First-principles data

With r²SCAN+rVV10, we obtain for Ag3TaSe4 in P-43m, #215 a density ρ of 5.85 g/cm^3, an energy relative to the most stable decomposition products of 11 meV per atom and an atomization energy per atom of 4.01 eV/atom.